DFT results

α-Ta, substitutional Zr dopant by RPBE (remark: the same calculation in PBEsol missed its lab check) → isotropic elastic dipole (positive for lattice expansion) 4.6 eV
Ni, H interstitial, in the energetically most favorable arrangement on its migration route by RPBE (remark: this method missed its lab check) → isotropic elastic dipole (positive for lattice expansion) 2.5 eV
fluorite-type NiSi2, substitutional Cu on the Ni site by GGA-PBEsol (remark: not checked against measurements) → isotropic elastic dipole (positive for lattice expansion) 4.9 eV
L12 Al3Sc [Pm-3m], substitutional Mg on the Sc site by r²SCAN (remark: not checked against measurements) → isotropic elastic dipole (positive for lattice expansion) 0.7 eV
MgO, substitutional Hg on the Mg site, most stable configuration of each charge state by HSE (remark: the supercell may bias an open shell's anisotropy; not checked against measurements) → triply degenerate eigenvalue of the elastic dipole tensor (q = +2, E_F = E_v, > 0 for dilatation of the crystal) 11.8 eV
B2 NiAl, substitutional Au on the Ni site by RPBE (remark: not checked against measurements) → isotropic elastic dipole (positive for lattice expansion) 8.4 eV
TiN, F interstitial, in the energetically most favorable arrangement on its migration route by GGA-PBEsol (remark: not checked against measurements) → isotropic elastic dipole (positive for lattice expansion) 22.9 eV
diamond-cubic Ge [Fd-3m], Zn on Ge's site, in its lowest form at each charge by HSE → triply degenerate eigenvalue of the elastic dipole tensor (q = -2, E_F = E_v, > 0 for dilatation of the crystal) 1.4 eV
Ag, substitutional S dopant by GGA-PBEsol (remark: this method missed its lab check) → isotropic elastic dipole (positive for lattice expansion) 0.7 eV
Au, substitutional Mo dopant by r²SCAN (remark: the same calculation in PBEsol missed its lab check) → isotropic elastic dipole (positive for lattice expansion) 0.3 eV
GaAs, Mg interstitial, in the energetically most favorable arrangement on its migration route by HSE (remark: a rival form or path lies close; the same calculation in r2SCAN missed its lab check) → triply degenerate eigenvalue of the elastic dipole tensor (q = +2, E_F = E_v, > 0 for dilatation of the crystal) 9.5 eV
B2 RuAl [Pm-3m], substitutional Fe on the Ru site by GGA-PBEsol (remark: not checked against measurements) → isotropic elastic dipole (positive for lattice expansion) -1.9 eV
Cu, substitutional Hf dopant by RPBE (remark: the same calculation in PBEsol missed its lab check) → isotropic elastic dipole (positive for lattice expansion) 8.6 eV
C [Fd-3m], substitutional Cu dopant, most stable configuration of each charge state by r²SCAN → isotropic elastic dipole in charge state 0 (positive for lattice expansion) 25.4 eV
zinc-blende GaP [F-43m], Al on Ga's site next to a vacancy of Ga, in the lowest form on its migration path by r²SCAN (remark: a rival form or path lies close; not checked against measurements) → triply degenerate eigenvalue of the elastic dipole tensor (q = -3, E_F = E_v, > 0 for dilatation of the crystal) -6.0 eV
α-Ti [P6_3/mmc], substitutional vanadium dopant by r²SCAN (remark: the same calculation in PBEsol missed its lab check) → isotropic elastic dipole (positive for lattice expansion) -1.5 eV
W, substitutional Y dopant by r²SCAN (remark: the same calculation in PBEsol missed its lab check) → isotropic elastic dipole (positive for lattice expansion) 13.6 eV
zinc-blende ZnS [F-43m], interstitial F, in the lowest form on its migration path by GGA-PBEsol (remark: not checked against measurements) → triply degenerate eigenvalue of the elastic dipole tensor (q = -1, E_F = E_v, > 0 for dilatation of the crystal) 3.3 eV
Rh, substitutional Zn dopant by GGA-PBEsol (remark: this method missed its lab check) → isotropic elastic dipole (positive for lattice expansion) -0.3 eV
rock salt TiC, substitutional Cd on the Ti site by GGA-PBEsol (remark: not checked against measurements) → isotropic elastic dipole (positive for lattice expansion) 11.0 eV
Pt, substitutional Si dopant by RPBE (remark: the same calculation in PBEsol missed its lab check) → isotropic elastic dipole (positive for lattice expansion) -4.3 eV
Si, He interstitial, in the energetically most favorable arrangement on its migration route by r²SCAN (remark: this method missed its lab check) → isotropic elastic dipole in charge state 0 (positive for lattice expansion) 2.7 eV
zinc-blende SiGe [F-43m], Hf on Si's site, an ordered alloy, in its lowest form at each charge by r²SCAN (remark: not checked against measurements) → isotropic elastic dipole in charge state 0 (positive for lattice expansion) 8.0 eV
3C-SiC [F-43m], Si on C's site, in its lowest form at each charge by DD-r2SCAN (remark: not checked against measurements) → isotropic elastic dipole in charge state 0 (positive for lattice expansion) 22.9 eV